crystal	symmetry	case	functional	atomic volume [A^3/atom]
HfSi2N4	No. 9	-2.4% uniaxial deformation along [100]	GGA-PBE	11
MgZnO2	P3m1	-	PBEsol+U	12